Simulation summary

- wurtzite GaN (P63mc), B on Ga's site next to interstitial F, charge 0, spin 1/2, about Cs symmetry, nucleus: N with 3 Ga at 1.90 to 1.92 Å and 1 F at 2.00 Å, with the most spin: PBEsol on HSE06 geometries isotropic ¹⁴N hyperfine coupling a 28.0 MHz, axial ¹⁴N hyperfine coupling b (A∥ = a + 2b) 36.9 MHz, quadrupole coupling eQVzz/h of ¹⁴N 3.48 MHz, net spin on the atom (in its Voronoi cell) 0.752 electrons
- boron nitride (F-43m, no. 216), complex of a beryllium atom occupying a boron lattice site and the hydrogen interstitial (Be_B–H_i), charge -1, spin 1/2, about C3v symmetry, nucleus: N with 4 B at 1.56 to 1.58 Å, 3.09 Å from the atom with the most spin, mean of 3 alike: DD-PBE0 on HSE06 geometries (remark: this charge is never the stable one) isotropic ¹⁴N hyperfine coupling a 8.12 MHz, axial ¹⁴N hyperfine coupling b (A∥ = a + 2b) 0.21 MHz, quadrupole coupling eQVzz/h of ¹⁴N -0.06 MHz, net spin on the atom (in its Voronoi cell) 0.004 electrons
- 2H-aluminium nitride, gold atom occupying an aluminum lattice site (AuAl), charge 0, spin 1, about C1 symmetry, nucleus: N with 3 Al at 1.86 to 1.89 Å and 1 Au at 2.18 Å, 2.18 Å from the atom with the most spin: r2SCAN on HSE06 geometries (remark: in a test radical the isotropic part was over 25% off the all-electron value) isotropic ¹⁴N hyperfine coupling a 16.6 MHz, axial ¹⁴N hyperfine coupling b (A∥ = a + 2b) 9.46 MHz